compound, symmetry, case, theory, total spin population on the Al atoms [electrons], total spin population on the B atoms [electrons], total spin population on the Hf atoms [electrons], total spin population on the N atoms [electrons]
wurtzite AlN, P63mc, "B on Al's site next to Hf on Al's site, charge 0, spin 1/2, about C1 symmetry", PBEsol on HSE06 geometries, 0.31, 0.03, 0.34, 0.32